Formula & System & Theory & Remark & Shortest bond from adsorbate C to surface Ru [Å] & Shortest bond from adsorbate H to surface Ru [Å] & Shortest bond from adsorbate I to surface Ru [Å] & Longest C-H bond length within the adsorbate [Å] & C-C bond length within the adsorbate [Å] & C-I bond length within the adsorbate [Å] \\
\hline
CH$_{3}$CHI adsorbed on Ru(0001) with a precoverage of 9.8 CO nm⁻² & 1.02 nm² cell & rev-vdW-DF2 & an adsorbed state may be short-lived & 2.14 & 1.90 & 2.71 & 1.16 & 1.52 & 2.24 \\